Computed values

formula, symmetry, case, method, remark, substitution energy E_sub [eV]
Al3Au2Hf2IrZr, "Amm2, No. 38", "Na substitutional on Zr, site fraction 1/4", HSE06, -, 2.55
cubic BaNbO3, -, "La substitutional on Nb, site fraction 1/7", HSE06, -, -0.93
alpha-Co, "P6_3/mmc, No. 194", "substitutional Ge, site fraction 1/36", PBEsol, -, -0.58
Bi4GeTe7, "P-3m1, No. 164", "S substitutional on Te (site 2 of 4), site fraction 1/21", SevenNet-l3i5 (machine-learned potential), doubtful: it includes the strain energy of another functional's geometry, -0.01
Co7Ge6Ti4, "Im-3m, No. 229", "W substitutional on Ge, site fraction 1/12", HSE06, doubtful: it includes the strain energy of another functional's geometry, 1.32
BaPdZn2, R3m, "Hg substituting for Zn (site 2 of 2), 1 in 16", HSE06, -, -0.12
monoclinic Cu2SiS3, Cc, "Sn substituting for Si, 1 in 6", r2SCAN, -, 0.94
Cu6PdPt5, "P2/m, No. 10", "Al substitutional on Pt (next to 8 Cu and 4 Pt), site fraction 1/10", HSE06, doubtful: it includes the strain energy of another functional's geometry, -2.08